Calculations on the (100) surface plane of SiSn in #53 (6.3-Å-thick slab passivated with hydrogen) with HSEsol+SOC yield a computed bandgap of 1.6 eV. Calculations on FePt5Zn4 in P4/mmm with PBEsol+SOC yield an electronic density of states near the Fermi level (within about 0.2 eV) of 0.392 states/eV per atom, a maximum atom-resolved spin moment of 3.008 μ_B and a largest magnitude of the atomic orbital moment μL of 0.078 μ_B. Calculations on a substitutional Zr impurity at the Ta site (site 1 of 2) in 6R-tantalum diselenide in #160 (substituted fraction x = 1/8) with HSE06 hybrid DFT (remark: doubtful: the cells may differ in a second way, such as a distortion that only some of them made, so their differences needn't come from the stated change) yield an electronic density of states near the Fermi level (within about 0.4 eV) of 0.364 states/eV per atom. With MS-PBEl, we obtain for a neutral missing Pt atom (site 3 of 3) in Pt5NiCu6 in #71 (36-atom simulation cell) an electronic density of states near the Fermi level (within about 0.4 eV) of 1.147 states/eV per atom. With HSE06 hybrid DFT, we obtain for La3TlC in #221 an electronic density of states near the Fermi level (within about 0.4 eV) of 0.481 states/eV per atom. Calculations on the (110) surface plane of GaAlNP in #26 (9.1 Å slab) with HISS yield an E_vac − E_CBM of 3.4 eV. Calculations on the (11-20) surface of PtPd2Ge4 in R-3m (5.9 Å film) with SevenNet-l3i5 (machine-learned potential) yield a γ_surf of 0.7 J m-2. Calculations on a neutral Ge antisite on the Be site in BeHgGeSe4 in #82 (35-atom simulation cell) with HISS (remark: doubtful) yield a computed largest gap near EF of 1.159 eV. Calculations on a neutral missing Na atom in NaAgF4 in #140 (24-atom supercell, referenced to the pure elements) with DFT-LDA yield a formation enthalpy of 7.2 eV. With DFT (PBEsol), we obtain for a substitutional Zn impurity at the Co site in CsCl-type cobalt monosilicide in #221 (doped with 3.12% zinc) an electronic density of states near the Fermi level (within about 0.4 eV) of 0.701 states/eV per atom, a spin polarization near the Fermi level of -28.97 %, a net spin magnetization integrated over the cell of 12.03 μ_B and a maximum atom-resolved spin moment of 0.500 μ_B. With r2SCAN meta-GGA, we obtain for the (110) surface plane of YZrZn2 in #123 (4.8 Å slab) an E_vac − EF of 3.7 eV. With HSE06 hybrid DFT, we obtain for Si substituting for B in Ga4BAs5 in R3m (1 in 4) a computed occupied-unoccupied gap of 0.000 eV.